## Sr2Pt3Zn4 in Cmce
DFT-r2SCAN results
states at the Fermi level per eV per atom of its element (Sr 4d): 0.50
states at the Fermi level per eV per atom of its element (Pt 5d): 0.18
states at the Fermi level per eV per atom of its element (Zn 3d): 0.008

## monoclinic Li3Rh2NpSe6 in C2/m
DFT-r2SCAN results
largest spin moment within a sphere: 3.51 μB

## tetragonal Ca5Au2Sn in I4/mcm
DFT-r2SCAN results
plasma frequency: 2.01 eV
rms Fermi velocity: 3.06 ×10⁵ m/s
resistivity times mean free path: 41.0 ×10⁻¹⁶ Ω m²
lowest plasma frequency: 2.00 eV
highest plasma frequency: 2.04 eV
resistivity times mean free path along best axis: 41.0 ×10⁻¹⁶ Ω m²

## orthorhombic SrIrIn4 in Pmma
DFT-r2SCAN results
interband ε2 (3 eV): 13
interband ε2 (5 eV): 7.0